Computed values

Within DFT (r2SCAN), Ni₃Ti₅ (space group I4/mcm, #140) is found to have a wavelength (dip in reflectance) of 430 nm and a reflectance (dip in reflectance) of 53 %.
Sr2Au5Ga2 (space group P4/mmm) was studied in DFT (r2SCAN), where its wavelength (dip in reflectance) equals 520 nm and its reflectance (dip in reflectance) equals 52 %.